Pu4SeS3 (space group Pm-3m), +2.4% biaxial strain in the (001) plane by DFT (PBEsol) -> density 10.52 g cm⁻³, mean distance to the closest neighbouring atom 2.785 angstrom, minimum first-shell coordination distance d_min of Pu 2.785 angstrom, longest Pu–X distance (X = first-shell neighbor) 2.856 angstrom, perpendicular strain ε⊥ along the (001) normal -0.136 %
lead tin telluride (PbSnTe₂) (space group P2/m, no. 10) by DFT (r2SCAN) -> density 7.165 g cm⁻³, mean distance to the closest neighbouring atom 3.228 angstrom
Ca₂HgC₃N₆ (space group C2/m, no. 12) by DFT (r2SCAN) -> density 3.845 g cm⁻³, mean distance to the closest neighbouring atom 1.536 angstrom, lattice parameter a 6.362 angstrom, unit-cell parameter b 10.96 angstrom, c-axis length 5.378 angstrom, angle β between the conventional lattice vectors a and c 112.6 degrees
cubic BaSi₂, biaxial ε∥ = +1.2%, (001) plane by hybrid DFT (HSE06) -> density 4.191 g cm⁻³, mean distance to the closest neighbouring atom 2.756 angstrom, minimum first-shell coordination distance d_min of Ba 3.366 angstrom, longest Ba–X distance (X = first-shell neighbor) 3.424 angstrom, perpendicular strain ε⊥ along the (001) normal -0.922 % [experimental value: unstrained BaSi2 (orthorhombic BaSi2 type, Pnma): density 3.54 g/cm³]
Ti₂Ru₇ intermetallic (space group Fmmm, no. 69) by DFT (r2SCAN) -> density 10.18 g cm⁻³, mean distance to the closest neighbouring atom 2.503 angstrom, lattice parameter a 4.650 angstrom, unit-cell parameter b 9.038 angstrom, c-axis length 12.47 angstrom, Ru-site bond distance averaged over the first neighbor shell 2.759 angstrom
Pd2Se3 (space group R-3m) by r2SCAN+rVV10 -> density 7.611 g cm⁻³, mean distance to the closest neighbouring atom 2.493 angstrom, lattice parameter a 3.753 angstrom, c-axis length 48.26 angstrom, avg. NN distance at the Pd site (6 neighbors) 2.539 angstrom
Sn2Cd3SeTe4 (space group Cm) by DFT (r2SCAN) -> density 5.335 g cm⁻³, mean distance to the closest neighbouring atom 2.809 angstrom, lattice parameter a 15.91 angstrom, unit-cell parameter b 4.516 angstrom, c-axis length 11.47 angstrom, angle β between the conventional lattice vectors a and c 118.4 degrees
NbSbO₅ (space group P4/nmm, no. 129) by hybrid DFT (HSE06) -> density 4.919 g cm⁻³, mean distance to the closest neighbouring atom 1.835 angstrom, lattice parameter a 7.029 angstrom, c-axis length 4.026 angstrom, avg. NN distance at the Sb site (4 neighbors) 1.860 angstrom
Cu3AsCl3 (space group Pm) by DFT (r2SCAN) -> density 4.153 g cm⁻³, mean distance to the closest neighbouring atom 2.302 angstrom, lattice parameter a 5.979 angstrom, unit-cell parameter b 3.541 angstrom, c-axis length 7.175 angstrom, angle β between the conventional lattice vectors a and c 101.8 degrees
Fe₂PtAgNi₄ intermetallic (space group P4/mmm, no. 123) by DFT (PBEsol) -> density 11.16 g cm⁻³, mean distance to the closest neighbouring atom 2.557 angstrom, lattice parameter a 3.680 angstrom, c-axis length 7.135 angstrom, avg. NN distance at the Ag site (12 neighbors) 2.583 angstrom
WTa₂S₂Se₂Te₂ (space group P3m1, no. 156) by r2SCAN+rVV10 -> density 8.269 g cm⁻³, mean distance to the closest neighbouring atom 2.591 angstrom, lattice parameter a 3.404 angstrom, c-axis length 40.95 angstrom, avg. NN distance at the Ta site (6 neighbors) 2.671 angstrom
Hf₂IrPtCu₂Al₂ (space group Pmmm, no. 47) by DFT (r2SCAN) -> density 12.40 g cm⁻³, mean distance to the closest neighbouring atom 2.711 angstrom
KrF₂ (space group P4₂/mnm, no. 136), 4 GPa by r2SCAN+D3(BJ) -> density 3.982 g cm⁻³, mean distance to the closest neighbouring atom 1.885 angstrom, closest interatomic contact involving krypton 1.885 angstrom [experimental value: KrF2 (solid) at ambient pressure: density 3.22 g/cm³]
ordered Mg₀.₈Hg₀.₂O (space group C2/m, no. 12) by DFT (r2SCAN) -> density 6.032 g cm⁻³, mean distance to the closest neighbouring atom 2.087 angstrom, lattice parameter a 10.23 angstrom, unit-cell parameter b 3.055 angstrom, c-axis length 7.665 angstrom, angle β between the conventional lattice vectors a and c 119.8 degrees
CaPdSn₄ intermetallic (space group Cmcm, no. 63) by DFT (r2SCAN) -> density 6.866 g cm⁻³, mean distance to the closest neighbouring atom 2.891 angstrom, lattice parameter a 4.475 angstrom, unit-cell parameter b 17.77 angstrom, c-axis length 7.559 angstrom, Sn-site bond distance averaged over the first neighbor shell 3.209 angstrom
Ti₃Sn intermetallic (space group Pm3̄m, no. 221), biaxial ε∥ = +2.4%, (110) plane by DFT (r2SCAN) -> density 5.872 g cm⁻³, mean distance to the closest neighbouring atom 2.899 angstrom, minimum first-shell coordination distance d_min of Sn 2.899 angstrom, longest Sn–X distance (X = first-shell neighbor) 3.008 angstrom, perpendicular strain ε⊥ along the (110) normal -1.328 % [experimental value: unstrained Ti3Sn (P63/mmc): density 6 g/cm³]